| compound | space group | case | experiment | functional | result |
|---|---|---|---|---|---|
| Li<sub>5</sub>PbSn | R3m | - | - | r2SCAN | atomic volume 18.6 Å³ per atom |
| MgBeSiC<sub>2</sub> | P2/m | - | - | HSEsol | atomic volume 9.3 Å³ per atom |
| MnHfF<sub>6</sub> | R-3 | - | MnHfF6 (Fm-3m): density = 4.25 g/cm³ (X-ray density, X-ray powder diffraction) | r2SCAN | mass per unit volume 4.50 g/cc; E<sub>hull</sub> (compound itself excluded from the hull) 0 meV/atom; cohesion energy 5.49 eV/atom |
| Ag<sub>3</sub>Au<sub>5</sub>S<sub>4</sub> | P-1 | - | - | DD-r2SCANH with spin-orbit coupling | DD-r2SCANH minimum direct gap minus fundamental gap 0.00 eV |
| CsTa3S6 | P-62m | - | - | r2SCAN+rVV10 | E<sub>form</sub> -1.39 eV/atom |
| TaON | Pca2<sub>1</sub> | - | TaON (P21/c): band gap = 2.5 eV | HSE06 | calculated band gap 2.93 eV |
| Er<sub>2</sub>Au<sub>2</sub>In | P4/mbm | - | - | r2SCAN | mass per unit volume 12.38 g/cc; E<sub>hull</sub> (compound itself excluded from the hull) -19 meV/atom; density of states at the Fermi level 0.57 per eV per atom |
| H<sub>4</sub>P<sub>2</sub>O<sub>3</sub> | P1 | - | - | r2SCAN+D4 | atomic volume 12.0 Å³ per atom |
| NaCr<sub>2</sub>H<sub>6</sub> | Fm-3m | - | - | r2SCAN | mass per unit volume 2.46 g/cc; cohesion energy 2.50 eV/atom; density of states at the Fermi level 0.089 per eV per atom |
| Ba<sub>2</sub>CaMoO<sub>6</sub> | Fm-3m | - | - | r2SCAN+rVV10 | mass per unit volume 5.76 g/cc; E<sub>hull</sub> (compound itself excluded from the hull) -49 meV/atom; cohesion energy 5.99 eV/atom |
| Co<sub>2</sub>ZrGe | P6<sub>3</sub>/mmc | double counting: fixed, kelvin: 600 | - | PBEsol+DMFT at 600 K with a fixed double counting | proportion of states on the magnetic ions at the poorer edge of the DMFT band gap, defined as 0 if the gap is absent or set by a broad band 0.0 % |
| P2NCl7 | C2/c | - | - | r2SCAN+D4 | atomic volume 27.6 Å³ per atom |
| NaTl<sub>2</sub>InF<sub>6</sub> | Fm-3m | - | - | r2SCAN | E<sub>form</sub> -2.55 eV/atom |
| HfBrCl2 | Amm2 | - | - | HSE06 with spin-orbit coupling | difference between the direct and fundamental band gaps (HSE06+SOC) 0.10 eV; E<sub>g</sub>(HSE06) − E<sub>g</sub>(HSE06+SOC) 0.00 eV |
| (HClO)<sub>2</sub>(Cl<sub>2</sub>) | P2<sub>1</sub>/c | - | - | r2SCAN+D4 | atomic volume 20.1 Å³ per atom |
| EuNi<sub>5</sub>As<sub>3</sub> | Cmcm | - | - | r2SCAN | atomic volume 14.7 Å³ per atom |
| Li<sub>5</sub>TlS<sub>4</sub> | P-4m2 | - | - | r2SCAN | calculated smallest valence-to-conduction band separation at the same k-point 1.19 eV |
| Tl3VCl5 | P63/mcm | - | - | r2SCAN+rVV10 | E<sub>form</sub> -1.37 eV/atom |
| CsRb<sub>2</sub>Au<sub>3</sub>Bi<sub>2</sub> | R-3m | - | - | HSE06 | calculated smallest valence-to-conduction band separation at the same k-point 1.55 eV |
| CsCo<sub>2</sub>Se<sub>2</sub> | I4/mmm | - | - | PBEsol | atomic volume 20.9 Å³ per atom |
| MgBe<sub>4</sub>CdAs<sub>4</sub> | P-3m1 | - | - | HSE06 | E<sub>form</sub> -0.28 eV/atom |
| C<sub>6</sub>Cl<sub>6</sub> | P-1 | - | - | r2SCAN+rVV10 | magnetic moment 0.00 μB/atom |
| BaMnF<sub>4</sub> | Cmc2<sub>1</sub> | double counting: following, kelvin: 600 | - | PBEsol+DMFT at 600 K | proportion of states on the magnetic ions at the poorer edge of the DMFT band gap, defined as 0 if the gap is absent or set by a broad band 0.0 %; average long-lived magnetic moment of the Mn atoms from DMFT 4.9 μ_B |
| (S2F3)(AsF6) | P1 | - | - | r2SCAN+D4 | magnetic moment 0.00 μB/atom |
| tetragonal KCrF<sub>3</sub> | - | - | - | r2SCAN+U | magnetic moment 0.00 μB/atom |
| Cs<sub>3</sub>Bi | Fm-3m | - | - | HSE06 | bulk modulus K at the HSE06 level 10 GPa; elastic shear modulus μ at the HSE06 level 4 GPa; modulus of elasticity (HSE06) 11 GPa |
| KB<sub>2</sub>PO<sub>6</sub> | Fdd2 | - | - | HSE06 | calculated band gap 8.56 eV |
| V4Zn5 | I4/mmm | - | - | PBE | E<sub>form</sub> -0.05 eV/atom |
| OsRbO3 | P6_3/mmc | - | - | r2SCAN | atomic volume 13.9 Å³ per atom |
| Th3Re5Si5 | Amm2 | - | - | r2SCAN | E<sub>form</sub> -0.55 eV/atom |
| LiCuBe<sub>4</sub> | F-43m | - | - | r2SCAN | modulus of rigidity 121.3 GPa; E-modulus 262 GPa |
| Li<sub>4</sub>AgI<sub>5</sub> | I-4 | - | - | an optimally tuned hybrid with spin-orbit coupling | calculated band gap 6.02 eV |